First-principles data

Within vdW-DF3-opt2, the PdGaO$_2$(11$\bar{2}$0) surface in R$\bar{3}$m (5.9 Å film) (remark: doubtful: it includes the strain energy of another functional's geometry) is found to have a surface energy σ of 1.42 J/m^2.
Within DFT-PBEsol, Hg$_2$Zn$_3$SeTe$_4$ in R3m (remark: without LO-TO splitting) is found to have an ω$_{max}$(Γ) of 217 cm^-1.